DFT results

Crystal & Space group & Method & Energy at which direct absorption first reaches 1 per micrometre [eV] & Theoretical absorption onset energy minus bandgap [eV] & Energy at which direct absorption first reaches 10 per micrometre [eV] & α$_{dir}$(589 nm) [per μm] & Theoretical maximum power conversion efficiency of a 0.5 μm thick solar cell from direct absorption [%] \\
\hline
α-barium borate & - & r2SCAN shifted to the HSE06 gap & 6.85 & 0.66 & 8.23 & 0.00 & 0.0 \\
MgSnF6 & P312 & r2SCAN shifted to the HSE06 gap & 7.76 & 0.16 & 8.12 & 0.00 & 0.0 \\